Calculated properties

| compound | space group | case | method | result |
|---|---|---|---|---|
| Au2Br6Sn | No. 148 | under an applied pressure of 4 GPa | r²SCAN+rVV10 | calculated band gap 0.7 eV |
| As2BaCrNi | No. 119 | - | optPBE-vdW | net moment 0.4 μB per atom |
| AlBaGaSe6Si | No. 1 | - | DFT-PBEsol | mean electronic relative permittivity 6.912; long-wavelength refractive index (mean over directions) 2.629 |
| NiRuSi2Sr | No. 22 | - | hybrid DFT (HSE06) | volume 17 Å³ per atom |